Rb2NaCuF6 (space group Fm-3m, #225) by PBEsol -> largest on-site spin moment 1.120 μB
(11-20) TiNbMo4Ru2 surface (space group R-3m, #166), 8.8 Å slab by PET-MAD-S 1.6 (machine-learned potential) -> γ_surf 2.55 J/m2
Mo3Re2S10 (space group Cm, #8), sheet, 2-layer-thick film by r²SCAN+D3(BJ) -> ionization potential 4.52 eV
Na2CaMgBr6 (space group R3) by r2SCAN -> hole effective mass (harmonic mean over directions) 1.023 m_e
V5Sb4 (space group I4/m, #87) by r2SCAN -> cell volume per atom 18.6 A^3/atom
La2PdAgGe2 (space group P-6m2, #187), neutral vacant La site (VLa), supercell of 24 atoms by r²SCAN+SOC -> mean density of states in a window of roughly ±0.4 eV centred on EF 0.738 states/eV per atom
(110) Cs5HBr4 surface (space group I4/mmm, #139), 10.7 Å slab by HSE06 -> ionization potential 4.28 eV
Mn2Al5Cd7 (space group C2, #5) by PBEsol -> cell volume per atom 17.9 A^3/atom
Ti2MoC2Si (space group P3m1, #156), Ge on the Si site (GeSi) (6-fold site), 1-in-8 replacement by r2SCAN (remark: doubtful: the cells may differ in a second way, such as a distortion that only some of them made, so their differences needn't come from the stated change) -> average bond length at the dopant site (6 nearest neighbors) 2.677 Å
CsTiTeSe (space group Cc, #9) by SevenNet-0 (machine-learned potential) -> K0 11 GPa
CaScAsO (space group Pmma, #51), P on the O site (PO), 1-in-8 replacement by PBEsol -> substitution energy 6.60 eV
CaGeO3 perovskite (space group Pnma, #62), Zn on the Ca site (ZnCa), dopant: Zn, 25% by HSE06 -> length of lattice vector a 5.218 Å, cell parameter along the b axis 7.456 Å, cell parameter along the c axis 5.185 Å, average bond length at the dopant site (8 nearest neighbors) 2.397 Å, volume change per atom -2.355 %
MgAg8In2 (space group C2/m, #12) by r2SCAN -> mean density of states in a window of roughly ±0.4 eV centred on EF 0.269 states/eV per atom
TiCoSn (space group Pnma), (100) surface, 12.4 Å film by HISS -> computed band gap Eg 0.00 eV
BaAuSbSe3 (space group P21/m, #11) by PBEsol (remark: without LO-TO splitting) -> highest Γ-point phonon frequency 197 cm-1
Ta2NbVN4 (space group Pmm2) by MS1 -> mean density of states in a window of roughly ±0.4 eV centred on EF 0.111 states/eV per atom
(110) Ir3InAl2 surface (space group P4/mmm, #123), 4.2 Å slab by r2SCAN -> workfunction 4.90 eV
W3Mo (space group I4/mmm, #139), neutral vacant Mo site (VMo), supercell of 32 atoms by r2SCAN -> mean radial displacement of the defect's first coordination shell (positive outward) -0.024 Å, maximum displacement of a host atom from its unrelaxed position 0.035 Å
Sr3Ca3As4P2 (space group P-62m, #189), Sn on the P site (SnP), 1-in-6 replacement by PBEsol (remark: doubtful) -> total magnetic moment per cell 0.245 μB, largest on-site spin moment 0.035 μB
Zr3IrRhAuZn3 (space group P3, #143) by r2SCAN -> length of lattice vector a 7.299 Å, cell parameter along the c axis 3.364 Å
Ga2GeBi (space group I-42d) by PBEsol -> mean density of states in a window of roughly ±0.2 eV centred on EF 0.493 states/eV per atom, G_VRH 6.72 GPa, Young's modulus (Voigt–Reuss–Hill average) 19.29 GPa, single-crystal elastic constant C11 52.25 GPa, single-crystal elastic constant C12 46.84 GPa, single-crystal elastic constant C13 47.15 GPa
Sn3Ge2Si7 (space group Cm), Ga substituting for Ge (next to 4 Si), 1 in 6 by r2SCAN -> length of lattice vector a 13.49 Å, cell parameter along the b axis 4.006 Å, cell parameter along the c axis 11.64 Å, average bond length at the dopant site (4 nearest neighbors) 2.410 Å, volume change per atom -0.063 %
Sr2ZnGeN (space group P21/m), (010) surface, 9.4 Å film by r²SCAN+D3(BJ)-ATM -> workfunction 3.24 eV
(001) V2MoO6 surface (space group P42/mnm, #136), 8.2 Å slab by HSEsol -> workfunction 4.30 eV
YHf5N6 (space group C2/m, #12), neutral vacant N site (VN) (site 1 of 2), 36-atom supercell, referenced to the pure elements by r2SCAN (remark: doubtful) -> energy of formation 3.59 eV
Zn3CdHg6S2Te8 (space group Cm, #8) by PET-OMat-S (machine-learned potential) -> ΔHf -0.28 eV/atom
AsNbO4 (space group Pc, #7), Cl on the O site (ClO) (site 3 of 4), 1-in-16 replacement by optB88-vdW -> computed HOMO-LUMO energy gap ΔEHL 0.273 eV
BaSr2Ti3O9 (space group P4/mmm), neutral Sr vacancy, 30-atom cell, from the pure elements by WC (remark: doubtful: it includes the strain energy of another functional's geometry) -> energy of formation 9.51 eV
Mg2Cu3Ga (space group P63/mmc, #194), Sn on the Ga site (SnGa), 1-in-6 replacement by HSE06 (remark: doubtful: it includes the strain energy of another functional's geometry) -> substitution energy 0.34 eV
Ca2ZnO3 (space group Immm, #71) by LDA -> computed largest Eg near the Fermi energy 2.739 eV, computed HOMO-LUMO energy gap ΔEHL 2.739 eV
InAl9Sb10 (space group P1), neutral Sb vacancy (site 3 of 10), 40-atom cell by OFR2 -> computed HOMO-LUMO energy gap ΔEHL 0.000 eV
(100) Zr2N2O surface (space group I4/mmm, #139), 12.0 Å slab by PBEsol -> γ_surf 1.11 J/m2